Calculated properties

Formula; Symmetry; System; Functional; Result; expt.
SrZrTeO6; P312; -; HSE06; computed minimum vertical band gap 4.714 eV; -
C10H6S2; P-1; at 0.5 GPa; HSE06+D3; computed minimum vertical band gap 3.306 eV; -
In2TiF6; P-3m1; +2.4% uniaxial strain along [1-100]; HSE06; "computed minimum vertical band gap 3.972 eV; strain energy per atom -0.533 meV atom⁻¹; axial stress under uniaxial loading (tensile positive) -0.261 GPa"; -
copper gallium selenide; Ibam; -; rev-vdW-DF2; computed minimum vertical band gap 1.013 eV; CuGaSe2 (chalcopyrite, I-42d): band gap 1.67 eV
calcium tellurite; P21/c; -; HSE06; computed minimum vertical band gap 4.799 eV; -
ordered Sr0.5Ca0.5Te2; P4/nbm; +0.8% uniaxial strain along [110]; r2SCAN; computed minimum vertical band gap 1.366 eV; -
KNaSr2Cl6; R3; -0.8% biaxial strain in the (10-10) plane; PBEsol; computed minimum vertical band gap 5.279 eV; -
MgAl10O16; R3m; +0.8% uniaxial strain along [1-100]; GW (G0W0 from r2SCAN); computed minimum vertical band gap 7.675 eV; -